Simulation summary

Formula & Space group & Method & Remark & Excess enthalpy over a mechanical mixture of P-4m2 KNaPbN$_2$ and P-4m2 KNaPbP$_2$ [meV per atom] \\
\hline
orthorhombic K$_2$Na$_2$Pb$_2$P$_3$N & Fmm2 & PET-MAD-S 1.6 (machine-learned potential) & doubtful: the cell and its end members may not have kept one structure & 15.22 \\
orthorhombic K$_2$Na$_2$Pb$_2$PN$_3$ & Fmm2 & GGA-PBEsol & doubtful: it includes the strain energy of another functional's geometry & 25.05 \\